Simulation summary

We ran r²SCAN+rVV10 on the reaction O-H* + SiH3Me → O-SiH2Me* + H2 (SiH3Me = methylsilane) on amorphous Si₂N₂O (1.7 NH₂/nm², 3.4 OH/nm², 3.4 NH/nm²) (lateral cell area: 1.18 nm²) (remark: one patch of a glass that a learned potential made; the slab has a lower form) and found that its Bader atomic charge of the O atom taking part in the reaction, at the transition state is -1.57 e and its Bader atomic charge of the Si atom taking part in the reaction, at the transition state is 2.90 e.